At the a collision-limit estimate on ωB97M(2)//PBE0-D3(BJ) level, the gas-phase reaction SnCl3(iPr-amd) → SnCl3 + iPr-amd (iPr-amd: N,N'-diisopropylacetamidinato) (remark: not checked against measurements) shows an upper bound on log10(k∞/s⁻¹) at 200 °C of -17.1, an upper bound on log10(k∞/s⁻¹) at 300 °C of -10.5 and an upper bound on log10(k∞/s⁻¹) at 400 °C of -5.8.
According to a collision-limit estimate on r²SCAN-D4//PBE0-D3(BJ), the gas-phase reaction Zn(GeH3)Cl → ZnCl + GeH3 (remark: not checked against measurements) has an upper bound on log10(k∞/s⁻¹) at 200 °C of -12.9, an upper bound on log10(k∞/s⁻¹) at 300 °C of -7.6 and an upper bound on log10(k∞/s⁻¹) at 400 °C of -3.8.
At the a collision-limit estimate on ωB97M(2)//PBE0-D3(BJ) level, the gas-phase reaction ReCp(CO)2(SMe2) → ReCp(CO)(SMe2) + CO (remark: not checked against measurements) shows an upper bound on log10(k∞/s⁻¹) at 200 °C of -12.0, an upper bound on log10(k∞/s⁻¹) at 300 °C of -6.7 and an upper bound on log10(k∞/s⁻¹) at 400 °C of -3.0.
According to a collision-limit estimate on r²SCAN-D4//PBE0-D3(BJ), the gas-phase reaction SnMe(OMe)3 → Sn(OMe)3 + Me (remark: not checked against measurements) has an upper bound on log10(k∞/s⁻¹) at 200 °C of -8.5, an upper bound on log10(k∞/s⁻¹) at 300 °C of -3.8 and an upper bound on log10(k∞/s⁻¹) at 400 °C of -0.5.
At the a collision-limit estimate on CCSD(T)//PBE0-D3(BJ) level, the gas-phase reaction Zr(SMe)4 → Zr(SMe)3 + SMe (remark: not checked against measurements) shows an upper bound on log10(k∞/s⁻¹) at 200 °C of -20.7, an upper bound on log10(k∞/s⁻¹) at 300 °C of -13.8 and an upper bound on log10(k∞/s⁻¹) at 400 °C of -9.0.
According to a collision-limit estimate on PBE0-D3(BJ), the gas-phase reaction PtF3 → PtF2 + F (remark: not checked against measurements; spin-orbit coupling is treated only roughly) has an upper bound on log10(k∞/s⁻¹) at 200 °C of -8.8, an upper bound on log10(k∞/s⁻¹) at 300 °C of -4.6 and an upper bound on log10(k∞/s⁻¹) at 400 °C of -1.6.
At the a collision-limit estimate on PBE0-D3(BJ) level, the gas-phase reaction [NbBr5]2 → 2 NbBr5 (remark: not checked against measurements; at the collision or kT/h limit) shows an upper bound on log10(k∞/s⁻¹) at 200 °C of 13.0.
At the a collision-limit estimate on PBE0-D3(BJ) level, the gas-phase reaction Al(OiPr)3 → Al(OiPr)2 + OiPr (remark: not checked against measurements) shows an upper bound on log10(k∞/s⁻¹) at 200 °C of -29.6, an upper bound on log10(k∞/s⁻¹) at 300 °C of -20.7 and an upper bound on log10(k∞/s⁻¹) at 400 °C of -14.4.
At the a collision-limit estimate on PBE0-D3(BJ) level, the gas-phase reaction PbMe2 → PbMe + Me (remark: not checked against measurements; spin-orbit coupling is treated only roughly) shows an upper bound on log10(k∞/s⁻¹) at 200 °C of -2.3, an upper bound on log10(k∞/s⁻¹) at 300 °C of 1.1 and an upper bound on log10(k∞/s⁻¹) at 400 °C of 3.5.
According to a collision-limit estimate on ωB97M(2)//PBE0-D3(BJ), the gas-phase reaction [Ga(NHtBu)3]2 → 2 Ga(NHtBu)3 (remark: not checked against measurements) has an upper bound on log10(k∞/s⁻¹) at 200 °C of 4.3, an upper bound on log10(k∞/s⁻¹) at 300 °C of 7.4 and an upper bound on log10(k∞/s⁻¹) at 400 °C of 9.6.
At the a collision-limit estimate on PBE0-D3(BJ) level, the gas-phase reaction ZrF(OMe)3 → ZrF(OMe)2 + OMe (remark: not checked against measurements) shows an upper bound on log10(k∞/s⁻¹) at 200 °C of -30.1, an upper bound on log10(k∞/s⁻¹) at 300 °C of -21.3 and an upper bound on log10(k∞/s⁻¹) at 400 °C of -15.1.
At the a collision-limit estimate on CCSD(T)//PBE0-D3(BJ) level, the gas-phase reaction [Li(OH)]2 → 2 Li(OH) (remark: not checked against measurements) shows an upper bound on log10(k∞/s⁻¹) at 200 °C of -11.3, an upper bound on log10(k∞/s⁻¹) at 300 °C of -6.4 and an upper bound on log10(k∞/s⁻¹) at 400 °C of -2.9.
At the a collision-limit estimate on PBE0-D3(BJ) level, the gas-phase reaction [In(NH2)3]2 → 2 In(NH2)3 (remark: not checked against measurements) shows an upper bound on log10(k∞/s⁻¹) at 200 °C of -2.1, an upper bound on log10(k∞/s⁻¹) at 300 °C of 1.6 and an upper bound on log10(k∞/s⁻¹) at 400 °C of 4.3.
According to a collision-limit estimate on PBE0-D3(BJ), the gas-phase reaction As(OtBu)3 → As(OtBu)2 + OtBu (remark: not checked against measurements) has an upper bound on log10(k∞/s⁻¹) at 200 °C of -13.0, an upper bound on log10(k∞/s⁻¹) at 300 °C of -7.1 and an upper bound on log10(k∞/s⁻¹) at 400 °C of -3.0.
At the a collision-limit estimate on CCSD(T)//PBE0-D3(BJ) level, the gas-phase reaction [BHMe2]2 → 2 BHMe2 (remark: not checked against measurements) shows an upper bound on log10(k∞/s⁻¹) at 200 °C of 9.1, an upper bound on log10(k∞/s⁻¹) at 300 °C of 11.0 and an upper bound on log10(k∞/s⁻¹) at 400 °C of 12.3.
According to a collision-limit estimate on ωB97M-V//PBE0-D3(BJ), the gas-phase reaction [InH2(NEt2)]2 → 2 InH2(NEt2) (remark: not checked against measurements) has an upper bound on log10(k∞/s⁻¹) at 200 °C of -1.7, an upper bound on log10(k∞/s⁻¹) at 300 °C of 2.3 and an upper bound on log10(k∞/s⁻¹) at 400 °C of 5.0.